TiCoCu2 [Pmmm, No. 47]
functional: SCAN
remark: doubtful
calculated band gap: 0.00 eV

Zr5CN4 [R-3m, No. 166]
functional: rSCAN
DOS near EF (about ±0.2 eV): 0.292 states/eV per atom

beta-Fe2PO5
functional: PBEsol
a: 5.335 Å
unit-cell edge length c: 12.44 Å
density: 4.177 g cm⁻³
nearest-neighbor distance averaged over all atoms: 1.730 Å
measured: a = 5.336, c = 12.457 Å (β); Fe2PO5 (α, Pnma): density 4.039 g/cm³ (single crystal)

ε-FeSi [P213], +1.6% biaxial strain in the (001) plane
functional: SevenNet-l3i5 (machine-learned potential)
softest optical mode frequency at q = 0 (negative if unstable): 139.2 1/cm

LaScO3 [I4/mcm]
functional: SevenNet-0 (machine-learned potential)
remark: without LO-TO splitting
highest Γ-point phonon frequency: 709 1/cm

MnTa2O6 [P42/mnm, No. 136], on the lattice of MgTa2O6
functional: PBEsol
remark: doubtful
directionally averaged hole effective mass (harmonic mean): 1.486 mₑ

Mn2CoNi [Pmmm, No. 47], at 8 GPa
functional: r²SCAN
DOS near EF (about ±0.4 eV): 0.848 states/eV per atom
spin polarization ratio near the Fermi energy: -43.27 %
max. atomic spin moment ms: 3.293 μB

Ge2SnSiO8 [Pm, No. 6], +1% biaxial strain in the (001) plane, other dimensions held
functional: PBEsol
nearest-neighbor distance averaged over all atoms: 1.882 Å
shortest bond length from Ge to its first coordination sphere: 1.907 Å
maximum first-shell Ge–neighbour separation r_max: 1.932 Å

3C-SiC [F-43m, No. 216]
functional: PBE
total energy with respect to the P63mc structure: 0.48 meV atom⁻¹

MgCdZn2O4 [P1, No. 1]
functional: LDA
directionally averaged hole effective mass (harmonic mean): 0.538 mₑ
ΔE relative to the Amm2 configuration: -4.448 meV atom⁻¹

In3GaO6 [R3], -1% biaxial strain in the (0001) plane
functional: PET-OMAD-S (machine-learned potential)
volume per atom: 11.8 Å³/atom

KLiBr3 [R-3c, No. 167]
functional: PET-OMat-S (machine-learned potential)
heat of formation: -1.31 eV per atom

Hf3S4Se2, sheet, -0.5% uniaxial strain in its plane, at right angles to a shortest lattice vector
functional: PBE
a: 3.690 Å
lattice parameter b: 19.02 Å
nearest-neighbor distance averaged over all atoms: 2.571 Å
z_max − z_min of the atomic positions: 3.305 Å
shortest bond length from Hf to its first coordination sphere: 2.537 Å
maximum first-shell Hf–neighbour separation r_max: 2.693 Å

GaYAs2 [P3m1, No. 156]
functional: PBE
volume per atom: 29.1 Å³/atom

CsLiNb2O6 [P4/mmm, No. 123]
functional: PBEsol
shear modulus (VRH average): 101.8 GPa
Hill Young's modulus EH: 258.4 GPa
C11: 333.4 GPa
C12: 144.8 GPa
C13: 82.91 GPa

Pb2ZrTiO6 [P4mm, No. 99], +1.2% biaxial strain in the (001) plane
functional: HSE06
calculated band gap: 2.99 eV

MgCdZnO3 [Cm], +1% uniaxial strain along [001]
functional: LDA
volume per atom: 12.9 Å³/atom

WV2ReS8 [Pmm2, No. 25]
functional: rev-vdW-DF2
volume per atom: 17.3 Å³/atom

Ag2Ca2SbAs [Pmm2, No. 25]
functional: MACE-MPA-0 (machine-learned potential)
volume per atom: 25.0 Å³/atom

C14 Laves phase NbFe2
functional: PBE
remark: doubtful
DOS near EF (about ±0.4 eV): 1.266 states/eV per atom
spin polarization ratio near the Fermi energy: 2.01 %
max. atomic spin moment ms: 1.180 μB

SiO2 [Fddd, No. 70], +3.6% uniaxial strain along [001]
functional: Tersoff (force field)
energy relative to the unstrained structure: 4.494 meV atom⁻¹
uniaxial stress σ (positive in tension): 2.783 GPa

nickeline (NiAs), -2.4% biaxial strain in the (0001) plane
functional: r²SCAN
DOS near EF (about ±0.2 eV): 0.469 states/eV per atom
energy relative to the unstrained structure: 13.35 meV atom⁻¹
⟨σ∥⟩ (tension positive): -6.378 GPa

HfC [P63mc, No. 186], -0.5% biaxial strain in the (0001) plane
functional: PBE0@PBE
calculated band gap: 2.12 eV

ordered W0.5Mo0.5N [P-3m1, No. 164]
functional: PBEsol
a: 2.832 Å
unit-cell edge length c: 5.696 Å
density: 12.92 g cm⁻³
nearest-neighbor distance averaged over all atoms: 2.166 Å
shortest bond length from Mo to its first coordination sphere: 2.172 Å
maximum first-shell Mo–neighbour separation r_max: 2.172 Å